Computed values

tetragonal LaNi2Ga2 (P4/nmm, no. 129) was studied in r2SCAN, where its electrons per atom (filled shells, La 5d) equals 2.2, its band centre from the Fermi level (filled shells, La 5d) equals -2.66 eV, its electrons per atom (filled shells, La 4f) equals 0.2, its band centre from the Fermi level (filled shells, La 4f) equals -1.70 eV, its electrons per atom (filled shells, Ni 3d) equals 8.9 and its band centre from the Fermi level (filled shells, Ni 3d) equals -1.83 eV.
Within r²SCAN+rVV10, monoclinic ScTe2 (C2/m, no. 12) is found to have a field gradient Vzz (Sc) of -0.55 ×10²¹ V/m², a field gradient's asymmetry (Sc) of 0.27, a quadrupole coupling size (Sc) of 2.94 MHz and a highest NQR line (Sc) of 0.626 MHz.
tetragonal Mg2ZnGa (P4/mmm, no. 123) was studied in r2SCAN, where its field gradient Vzz (Mg) equals -0.15 ×10²¹ V/m², its field gradient's asymmetry (Mg) equals 0.00, its quadrupole coupling size (Mg) equals 0.707 MHz, its highest NQR line (Mg) equals 0.212 MHz, its field gradient Vzz (Zn) equals 0.60 ×10²¹ V/m² and its field gradient's asymmetry (Zn) equals 0.00.
PbHg2TeO6 (R-3) was studied in r2SCAN, where its electron density of states mass equals 0.50 m_e, its effective density of conduction states at 300 K equals 8.7e+18 per cm³, its distance to the next conduction band equals 1.59 eV, its hole mass equals 1.5 m_e, its hole density of states mass equals 3.5 m_e and its effective density of valence states at 300 K equals 1.6e+20 per cm³.
rhombohedral Ba2SrMg9 (R-3m, no. 166) was studied in r2SCAN, where its states at the Fermi level per eV per atom of its element (Ba 5d) equals 1.34 and its states at the Fermi level per eV per atom of its element (Sr 4d) equals 1.21.
Within r2SCAN, orthorhombic ZrFe5P3 (Pnma, no. 62) is found to have a nearest neighbours (Fe–P) of 2.19 Å and a nearest neighbours (Zr–P) of 2.76 Å.
Within r2SCAN, tetragonal SrPd2Ag4 (I4/mmm, no. 139) is found to have a volume of 19.2 Å³/atom.
LiPaS3 (C2/m) was studied in r²SCAN+rVV10, where its formation energy equals -1.69 eV/atom.
tetragonal Sr2MgPt4In3 (P-4m2, no. 115) was studied in r2SCAN, where its field gradient Vzz (Sr) equals 0.73 ×10²¹ V/m², its field gradient's asymmetry (Sr) equals 0.92, its quadrupole coupling size (Sr) equals 5.37 MHz, its highest NQR line (Sr) equals 0.830 MHz, its field gradient Vzz (Mg) equals 0.95 ×10²¹ V/m² and its field gradient's asymmetry (Mg) equals 0.00.
orthorhombic VCoRuRh (Pmmm, no. 47) was studied in r2SCAN, where its net magnetic moment equals 0.00 μB/atom.
monoclinic RuCu2Zn8 (C2/m, no. 12) was studied in r2SCAN, where its quadrupole coupling size (Cu) equals 7.80 MHz and its highest NQR line (Cu) equals 4.28 MHz.
Within r2SCAN, Cr3B2 (P4/mbm) is found to have a bulk modulus of 252 GPa.
monoclinic Ba2EuRuO6 (C2/m, no. 12) was studied in r2SCAN, where its distance to the next valence band of its spin equals 0.12 eV.
tetragonal PdCu3 (I4/mmm, no. 139) was studied in r2SCAN, where its mean interband ε2 from 800 to 2500 nm equals 14.
Within r2SCAN, V4ZnAl (P4/mmm) is found to have a mean Bader charge (V) of 0.24 e, a mean Bader charge (Zn) of -0.77 e and a mean Bader charge (Al) of -0.19 e.
tetragonal Tl5Se2Cl (P4/ncc, no. 130) was studied in r²SCAN+rVV10, where its bulk over shear modulus equals 2.06, its longitudinal sound speed equals 2.23 km/s, its transverse sound speed equals 1.21 km/s, its mean sound speed equals 1.35 km/s, its Debye temperature equals 130 K and its minimum lattice thermal conductivity equals 0.27 W/(m K).
tetragonal Na2BaPa2O7 (I4/mmm, no. 139) was studied in r2SCAN, where its electron mass (in the ab plane) equals 8.9 m_e.
trigonal KNaPb2As2 (P3m1, no. 156) was studied in HSE06, where its calculated band gap equals 0.55 eV.
tetragonal NdCuOTe (P4/nmm, no. 129) was studied in r2SCAN, where its electron density of states mass equals 3.7 m_e, its effective density of conduction states at 300 K equals 1.8e+20 per cm³, its distance to the next conduction band equals 0.00 eV, its hole mass equals 0.60 m_e, its hole density of states mass equals 2.2 m_e and its effective density of valence states at 300 K equals 8e+19 per cm³.
orthorhombic RaPdCl5 (Immm, no. 71) was studied in r²SCAN+rVV10, where its nearest neighbours (Pd–Cl) equals 2.32 Å and its nearest neighbours (Ra–Cl) equals 3.34 Å.
Within r²SCAN+rVV10, monoclinic SrCa4Se5 (C2/m, no. 12) is found to have a hole mass (at 14° from [101]) of 0.76 m_e, a hole mass (along b) of 0.77 m_e and a hole mass (at 6° from [10−1]) of 0.78 m_e.
monoclinic ZrAu9 (C2/m, no. 12) was studied in r2SCAN, where its states at Fermi level with spin-orbit coupling equals 0.36 per eV per atom.
BaIr4Ge6 (I-42m) was studied in r2SCAN, where its mean interband ε2 from 800 to 2500 nm equals 8.8.
Within r²SCAN+rVV10, C5H5ClCuN2O3 (C2/c) is found to have a field gradient Vzz (Cu) of -12.8 ×10²¹ V/m², a field gradient's asymmetry (Cu) of 0.19, a quadrupole coupling size (Cu) of 68.2 MHz, a highest NQR line (Cu) of 34.3 MHz, a field gradient Vzz (Cl) of 14.1 ×10²¹ V/m² and a field gradient's asymmetry (Cl) of 0.24.